DFT results

ilmenite-type cadmium titanate by r2SCAN -> electronic permittivity by r2SCAN 5.18
Ga2GeMgN4 in I-42m by r2SCAN -> electronic permittivity by r2SCAN 5.13
Cu2InAlSeS3 in P1 by r2SCAN -> electronic permittivity by r2SCAN 7.28
Ag2GeMgO4 in I-4 by r2SCAN -> electronic permittivity by r2SCAN 4.13
Au2(SeO3)2(SeO4) in Cmc21 by r2SCAN -> electronic permittivity by r2SCAN 4.35
Ca3Al2O6 in I4/mmm by r2SCAN -> electronic permittivity by r2SCAN 3.38
SrPdTeO6 in P312 by r2SCAN -> electronic permittivity by r2SCAN 4.46
H2HfTe in R-3m by r2SCAN -> electronic permittivity by r2SCAN 15.47
natroxalate (sodium oxalate) by r2SCAN -> electronic permittivity by r2SCAN 2.30
HfLiNaO3 in C2/c by r2SCAN -> electronic permittivity by r2SCAN 3.51
InO3Sc in R-3 by r2SCAN -> electronic permittivity by r2SCAN 4.32
In2Mg2SSe4 in P-3m1 by r2SCAN -> electronic permittivity by r2SCAN 5.84
O20Sn7Zr3 in Cmmm by r2SCAN -> electronic permittivity by r2SCAN 4.24
PZT 75/25 (Pb4Zr3TiO12) in I4mm by r2SCAN -> electronic permittivity by r2SCAN 5.67
Cd2CuGaTe4 in I-4 by r2SCAN -> electronic permittivity by r2SCAN 9.50
Ca4Sb2O9 in P-3c1 by r2SCAN -> electronic permittivity by r2SCAN 3.43
GaGeTe in R-3m by r2SCAN -> electronic permittivity by r2SCAN 10.40
Al4As3Sb in P-43m by r2SCAN -> electronic permittivity by r2SCAN 8.80
CaCd7Te8 in F-43m by r2SCAN -> electronic permittivity by r2SCAN 6.96
Ag2CdS4Si in Pc by r2SCAN -> electronic permittivity by r2SCAN 5.77
O5SbTa in Cc by r2SCAN -> electronic permittivity by r2SCAN 4.65
HfO5Y2 in Cmcm by r2SCAN -> electronic permittivity by r2SCAN 3.57
Ba4Ga4SnSe12 in P-421c by r2SCAN -> electronic permittivity by r2SCAN 6.00
Ga2Ge4O11 in P-1 by r2SCAN -> electronic permittivity by r2SCAN 2.91
Al2TiO5 in Pnma by r2SCAN -> electronic permittivity by r2SCAN 4.30
GaAl2N3 in Cmc21 by r2SCAN -> electronic permittivity by r2SCAN 4.56
F8RaSc2 in C2/m by r2SCAN -> electronic permittivity by r2SCAN 2.71
Ga3Os in P42/mnm by r2SCAN -> electronic permittivity by r2SCAN 15.29
Na6O24ScSi6Ta3 in P1 by r2SCAN -> electronic permittivity by r2SCAN 3.03
BCaN3Sr2 in P4/mmm by r2SCAN -> electronic permittivity by r2SCAN 5.04
CaMg2As2 in P-3m1 by r2SCAN -> electronic permittivity by r2SCAN 7.67
Ag2BInS4 in I-4 by r2SCAN -> electronic permittivity by r2SCAN 6.84